{"formula": "AlBN2", "sg": "R3m", "case": "+1.5% biaxial strain in the (0001) plane", "xc": "PBEsol on HSE06 bands + SOC", "directionally averaged electron mobility at 300 K [cm² V⁻¹ s⁻¹]": 194.3, "average electron mobility μ_e parallel to the strain plane at 300 K [cm² V⁻¹ s⁻¹]": 168.2, "electron mobility μ_⊥ (perpendicular to the strained plane, T = 300 K) [cm² V⁻¹ s⁻¹]": 246.5}
{"formula": "InP", "case": "uniaxial strain ε = -1% along [111]", "lab value": "unstrained InP (cubic, F-43m): hole mobility = 150 cm²/(V s) (300 K); unstrained InP (zincblende, F-43m): electron mobility = 0.47 m²/(V s) (293 K)", "xc": "PBEsol on HSE06 bands + SOC", "directionally averaged electron mobility at 300 K [cm² V⁻¹ s⁻¹]": 3671, "electron mobility along the stress direction at 300 K [cm² V⁻¹ s⁻¹]": 3597, "mean transverse electron mobility (⊥ to the loading axis, 300 K) [cm² V⁻¹ s⁻¹]": 3709, "Tr(μ_h)/3 at T = 300 K [cm² V⁻¹ s⁻¹]": 259.4, "μ_p (∥ stress, 300 K) [cm² V⁻¹ s⁻¹]": 538.0, "300 K mobility of holes averaged over directions perpendicular to the stress [cm² V⁻¹ s⁻¹]": 120.1}
{"formula": "cubic AuCs", "sg": "Pm-3m, cubic", "xc": "PBEsol on HSE06 bands + SOC", "directionally averaged electron mobility at 300 K [cm² V⁻¹ s⁻¹]": 163.0, "average electron mobility μ_e parallel to the strain plane at 300 K [cm² V⁻¹ s⁻¹]": 163.0, "electron mobility μ_⊥ (perpendicular to the strained plane, T = 300 K) [cm² V⁻¹ s⁻¹]": 163.0, "Tr(μ_h)/3 at T = 300 K [cm² V⁻¹ s⁻¹]": 379.7, "average hole mobility in the strained plane at 300 K [cm² V⁻¹ s⁻¹]": 379.7, "mobility of holes along the normal to the strained plane at T = 300 K [cm² V⁻¹ s⁻¹]": 379.7}
{"formula": "zinc blende SiC", "case": "at a pressure of 20 GPa", "lab value": "SiC (3C, F-43m) at ambient pressure: hole mobility = 40 cm²/(V s) (300 K, maximum); SiC (zincblende, F-43m) at ambient pressure: electron mobility = 950 cm²/(V s) (298 K)", "xc": "PBEsol on HSE06 bands + SOC", "directionally averaged electron mobility at 300 K [cm² V⁻¹ s⁻¹]": 2180, "Tr(μ_h)/3 at T = 300 K [cm² V⁻¹ s⁻¹]": 142.1}
{"formula": "c-BN", "case": "uniaxial strain ε = -3% along [110]", "lab value": "BN (cubic, F-43m): hole mobility = 500 cm²/(V s) (300 K, p-type, acceptor concentration 5e18 cm-3); BN (zincblende, F-43m): electron mobility = 200 cm²/(V s) (n-type, highest achieved, donor density 6e16 cm-3)", "xc": "PBEsol on HSE06 bands + SOC", "directionally averaged electron mobility at 300 K [cm² V⁻¹ s⁻¹]": 1370, "electron mobility along the stress direction at 300 K [cm² V⁻¹ s⁻¹]": 1328, "mean transverse electron mobility (⊥ to the loading axis, 300 K) [cm² V⁻¹ s⁻¹]": 1391, "Tr(μ_h)/3 at T = 300 K [cm² V⁻¹ s⁻¹]": 757.7, "μ_p (∥ stress, 300 K) [cm² V⁻¹ s⁻¹]": 1415, "300 K mobility of holes averaged over directions perpendicular to the stress [cm² V⁻¹ s⁻¹]": 429.1}
{"formula": "AlAs", "case": "uniaxial strain ε = -1.5% along [110]", "lab value": "unstrained AlAs (F-43m): electron mobility = 280 cm²/(V s) (300 K, Hall mobility, highest experimental value); unstrained AlAs (zincblende, F-43m): hole mobility = 0.02 m²/(V s) (298 K)", "xc": "PBEsol on HSE06 bands + SOC", "directionally averaged electron mobility at 300 K [cm² V⁻¹ s⁻¹]": 489.8, "electron mobility along the stress direction at 300 K [cm² V⁻¹ s⁻¹]": 422.3, "mean transverse electron mobility (⊥ to the loading axis, 300 K) [cm² V⁻¹ s⁻¹]": 523.6, "Tr(μ_h)/3 at T = 300 K [cm² V⁻¹ s⁻¹]": 323.4, "μ_p (∥ stress, 300 K) [cm² V⁻¹ s⁻¹]": 650.5, "300 K mobility of holes averaged over directions perpendicular to the stress [cm² V⁻¹ s⁻¹]": 159.9}
{"formula": "B2PSb", "sg": "R3m", "xc": "PBEsol on HSE06 bands + SOC", "directionally averaged electron mobility at 300 K [cm² V⁻¹ s⁻¹]": 569.6, "μ_n (⊥ c, T = 300 K) [cm² V⁻¹ s⁻¹]": 554.1, "electron mobility (∥ c, 300 K) [cm² V⁻¹ s⁻¹]": 600.5, "electron mobility along the stress direction at 300 K [cm² V⁻¹ s⁻¹]": 600.5, "mean transverse electron mobility (⊥ to the loading axis, 300 K) [cm² V⁻¹ s⁻¹]": 554.1}
{"formula": "rhombohedral BeCdSSe", "sg": "R3m, rhombohedral", "xc": "PBEsol on HSE06 bands + SOC", "directionally averaged electron mobility at 300 K [cm² V⁻¹ s⁻¹]": 391.4, "μ_n (⊥ c, T = 300 K) [cm² V⁻¹ s⁻¹]": 350.9, "electron mobility (∥ c, 300 K) [cm² V⁻¹ s⁻¹]": 472.4, "Tr(μ_h)/3 at T = 300 K [cm² V⁻¹ s⁻¹]": 63.21, "hole mobility perpendicular to the c axis at 300 K [cm² V⁻¹ s⁻¹]": 75.11, "μ_h,c (300 K) [cm² V⁻¹ s⁻¹]": 39.41}
{"formula": "B1 SrS", "case": "sheared by +1.5% between the [001] and [110] axes", "xc": "PBEsol on HSE06 bands + SOC", "directionally averaged electron mobility at 300 K [cm² V⁻¹ s⁻¹]": 55.77}
{"formula": "zinc blende GaN", "sg": "F-43m, cubic", "lab value": "electron mobility = 760 cm²/(V s) (β, 300 K, Hall mobility, relatively pure samples), hole mobility = 40 cm²/(V s) (zincblende, 8e+16 carriers per cm³, p-type, highest measured)", "xc": "PBEsol on HSE06 bands + SOC", "directionally averaged electron mobility at 300 K [cm² V⁻¹ s⁻¹]": 1850, "Tr(μ_h)/3 at T = 300 K [cm² V⁻¹ s⁻¹]": 87.19}
{"formula": "tetragonal ordered AlAs0.5Sb0.5", "sg": "P-4m2, tetragonal", "case": "-1% equibiaxial strain in (001)", "xc": "PBEsol on HSE06 bands + SOC", "directionally averaged electron mobility at 300 K [cm² V⁻¹ s⁻¹]": 1451, "average electron mobility μ_e parallel to the strain plane at 300 K [cm² V⁻¹ s⁻¹]": 1487, "electron mobility μ_⊥ (perpendicular to the strained plane, T = 300 K) [cm² V⁻¹ s⁻¹]": 1380}
{"formula": "ZnO", "sg": "F-43m", "case": "+3% biaxial strain in the (111) plane", "lab value": "unstrained ZnO (adamantine, P63mc): electron mobility = 200 cm²/(V s) (300 K, Hall mobility)", "xc": "PBEsol on HSE06 bands + SOC", "directionally averaged electron mobility at 300 K [cm² V⁻¹ s⁻¹]": 342.2, "average electron mobility μ_e parallel to the strain plane at 300 K [cm² V⁻¹ s⁻¹]": 361.4, "electron mobility μ_⊥ (perpendicular to the strained plane, T = 300 K) [cm² V⁻¹ s⁻¹]": 303.9}